Computed values

The (211) surface of AuAlSe2 [P42/m] (ending in Al over Se, from the bulk band edges) was studied in r2SCAN+rVV10, where its ionization potential equals 6.29 eV.

Within r2SCAN+rVV10, the (21-30) surface of hexagonal lanthanum bromide (2 Br termination above Br and La, from the bulk band edges) is found to have an ionization potential of 7.47 eV.

The (001) surface of BaAg2SnSe4 [I222] (ending in AgSe2 over BaSn, from the bulk band edges) was studied in HSE06, where its ionization potential equals 4.86 eV.

Within HSE06, the (001) surface of C28H28Cu2I2N6S2 [P-1] (ending in H (out of HS) over C, H, half a plane of H, C (out of CH2) and NI, from the bulk band edges) is found to have an ionization potential of 5.69 eV.

The (110) surface of scheelite gadolinium vanadate (half a layer of O termination above half a layer of O and GdV, from the bulk band edges) was studied in r²SCAN, where its ionization potential equals 7.63 eV.

When the (110) surface of InSb (F-43m) is measured, the ionisation energy is 4.77 eV (single crystal, (110) face, photoelectric threshold). Within HSE06, the (110) surface of indium antimonide-I (InSb termination above InSb, from the bulk band edges) is found to have an ionization potential of 4.82 eV.

The (010) surface of BaBi2O6 [Fddd] (BaBi2O6 termination above BaBi2O6, from the bulk band edges) was studied in r²SCAN, where its ionization potential equals 6.77 eV.

The (100) surface of copper(II) triflate [P-1] (CS termination above OF, from the bulk band edges) was studied in r2SCAN+rVV10, where its ionization potential equals 6.64 eV.

The (111) surface of sulvanite-type Cu3VTe4 [P-43m] (ending in 3 Cu over 4 Te, from the bulk band edges) was studied in HSE06, where its ionization potential equals 5.96 eV.

The (100) surface of Na5VO5 [Pbcm] (half a layer of Na2O2 termination above 2 O, from the bulk band edges) was studied in r²SCAN, where its ionization potential equals 3.91 eV.

Within HSE06, the (121) surface of vanadium monoxide [Pmmn] (VO termination above VO, from the bulk band edges) is found to have an ionization potential of 3.07 eV.

Within HSE06, the (010) surface of Ba4InIrO8 [Cmmm] (O termination above Ba2O, from the bulk band edges) is found to have an ionization potential of 3.49 eV.